| Compound | Space group | Case | Functional | Mean transverse strain [%] |
|---|---|---|---|---|
| GeSi5 | P3m1, trigonal | +2% [0001] uniaxial strain | DFT (PBE) | -0.298 |
| BaSr2O3 | P-3m1, trigonal | -1% [0001] uniaxial strain | DFT (PBEsol) | 0.286 |
| CuSe (copper monoselenide) | P4/nmm, tetragonal | +0.8% [110] uniaxial strain | PBE+D3(BJ) | -0.251 |
| La2Y2Lu2O9 | P3m1, trigonal | +2.4% [0001] uniaxial strain | r2SCAN meta-GGA | -0.608 |
| wurtzite zinc(II) sulfide | - | -1.5% [1-100] uniaxial strain | DFT (PBE) | 0.423 |
| InAlTe2 | R-3m, rhombohedral | +1.2% [11-20] uniaxial strain | DFT (PBE) | -0.441 |
| Hg3STe2 | P3m1, trigonal | -0.75% [0001] uniaxial strain | DFT (PBEsol) | 0.239 |
| LaFeSi | P4/nmm, tetragonal | -0.5% [110] uniaxial strain | DFT (PBEsol) | 0.120 |
| TaV2MoO6 | R3 | -1% uniaxial strain along [0001] | DFT (PBE) | 0.446 |
| InGa3Te4 | P3m1, trigonal | +1.5% [1-100] uniaxial strain | PBE+D3(BJ) | -0.376 |
| Ce2MnN2Cl2 | I4/mmm, tetragonal | +3% [001] uniaxial strain | DFT (PBEsol) | -0.358 |
| SnSiGe2 | P3m1, trigonal | -1.5% [1-100] uniaxial strain | DFT (PBE) | 0.364 |